DFT results

GeS$_2$ (#227) by r2SCAN → r2SCAN electronic dielectric constant 8.05
BiGeSe$_4$ (#143) by r2SCAN+rVV10 → magnetic moment per atom 0.00 μ_B/atom